GGA-PBEsol run on orthorhombic BeCd3O4 (Pmn21, No. 31), indium-for-cadmium substitution (site 2 of 2), 1/12 substitution finished: substitutional energy = -0.93 eV